First-principles data

According to r2SCAN+rVV10, glassy silicon calcium oxynitride (Ca/(Si+Ca) = 0.31, N/(N+O) = 0.58) (remark: a learned potential made the glass) has a mass density of 2.905 g/cm^3, a Young's modulus of elasticity of 131 GPa, a cation coordination number (mean) of 4.63, an average bond distance of 2.021 angstrom and an energy of formation from the elements of -2.00 eV per atom.
According to r2SCAN+rVV10, glassy In0.47Hf0.27Sn0.19W0.07O1.835 (remark: a learned potential made the glass) has a mass density of 7.481 g/cm^3, a Young's modulus of elasticity of 114 GPa, a cation coordination number (mean) of 5.82, an average bond distance of 2.101 angstrom and an energy of formation from the elements of -2.36 eV per atom.
At the r2SCAN+rVV10 level, glassy Hf0.58Sr0.31Ta0.11O1.745 (remark: a learned potential made the glass) shows a mass density of 7.721 g/cm^3, a Young's modulus of elasticity of 106 GPa, a cation coordination number (mean) of 6.39, an average bond distance of 2.242 angstrom and an energy of formation from the elements of -3.56 eV per atom.
At the r2SCAN+rVV10 level, glassy Ta0.52Al0.29Pb0.19O1.925 (remark: a learned potential made the glass) shows a mass density of 6.885 g/cm^3, a Young's modulus of elasticity of 73.0 GPa, a cation coordination number (mean) of 5.32, an average bond distance of 2.047 angstrom and an energy of formation from the elements of -2.86 eV per atom.
At the r2SCAN+rVV10 level, glassy La0.58Zr0.27Al0.15O1.635 (remark: a learned potential made the glass) shows a mass density of 5.744 g/cm^3, a Young's modulus of elasticity of 98.1 GPa, a cation coordination number (mean) of 6.33, an average bond distance of 2.323 angstrom and an energy of formation from the elements of -3.66 eV per atom.
According to r2SCAN+rVV10, glassy Ga0.28Ge0.08Si0.2Se0.44 (remark: a learned potential made the glass) has a mass density of 4.383 g/cm^3, a Young's modulus of elasticity of 50.6 GPa, a mean coordination number (MCN) of 3.38, an average bond distance of 2.430 angstrom and an energy of formation from the elements of -0.325 eV per atom.
According to r2SCAN+rVV10, melt-quenched amorphous zirconium hafnium germanium oxide (Hf/(Zr+Hf+Ge) = 0.43, Ge/(Zr+Hf+Ge) = 0.08) (remark: a learned potential made the glass) has a mass density of 7.157 g/cm^3, a Young's modulus of elasticity of 141 GPa, a cation coordination number (mean) of 6.36, an average bond distance of 2.104 angstrom and an energy of formation from the elements of -3.53 eV per atom.
At the a learned potential level, glassy Si0.41Al0.34Sr0.17Y0.08O1.62 shows a mass density of 3.089 g/cm^3, a total atomic number density of 71.04 atoms/nm³ and a mean coordination number (CN) of cations of 4.773.
According to r2SCAN+rVV10, glassy La0.58Ti0.31Nb0.11O1.765 (remark: a learned potential made the glass) has a mass density of 5.608 g/cm^3, a Young's modulus of elasticity of 94.0 GPa, a cation coordination number (mean) of 6.61, an average bond distance of 2.308 angstrom and an energy of formation from the elements of -3.57 eV per atom.
According to r2SCAN meta-GGA, melt-quenched amorphous Ni0.79Al0.14B0.07 (remark: a learned potential made the glass) has a mass density of 7.919 g/cm^3, a mean coordination number (MCN) of 12.1, an average bond distance of 2.461 angstrom and an energy of formation from the elements of -0.143 eV per atom.
According to r2SCAN+rVV10, amorphous Si67B16Mg12Ge5 oxide (remark: a learned potential made the glass) has a mass density of 2.383 g/cm^3, a Young's modulus of elasticity of 61.4 GPa, a cation coordination number (mean) of 3.92, an average bond distance of 1.654 angstrom and an energy of formation from the elements of -2.82 eV per atom.
According to r2SCAN+rVV10, glassy Si0.52Al0.25Zr0.23O1.875 (remark: a learned potential made the glass) has a mass density of 3.085 g/cm^3, a Young's modulus of elasticity of 82.9 GPa, a cation coordination number (mean) of 4.49, an average bond distance of 1.809 angstrom and an energy of formation from the elements of -3.14 eV per atom.
According to r2SCAN+rVV10, glassy Zn0.63In0.37O1.19 (remark: a learned potential made the glass) has a mass density of 6.089 g/cm^3, a Young's modulus of elasticity of 97.6 GPa, a cation coordination number (mean) of 4.58, an average bond distance of 2.054 angstrom and an energy of formation from the elements of -1.62 eV per atom.
According to r2SCAN meta-GGA, amorphous Ti58Si18B13Zr11 (remark: a learned potential made the glass) has a mass density of 4.694 g/cm^3, a mean coordination number (MCN) of 11.7, an average bond distance of 2.793 angstrom and an energy of formation from the elements of -0.358 eV per atom.
At the r2SCAN+rVV10 level, glassy Ge0.16Sb0.27Te0.43Se0.14 (remark: a learned potential made the glass) shows a mass density of 5.599 g/cm^3, a Young's modulus of elasticity of 21.1 GPa, a mean coordination number (MCN) of 2.74, an average bond distance of 2.777 angstrom and an energy of formation from the elements of -0.0275 eV per atom.
According to r2SCAN+rVV10, glassy Si0.56Mg0.32Ba0.12O1.56 (remark: a learned potential made the glass) has a mass density of 3.083 g/cm^3, a Young's modulus of elasticity of 74.9 GPa, a cation coordination number (mean) of 4.69, an average bond distance of 2.005 angstrom and an energy of formation from the elements of -3.04 eV per atom.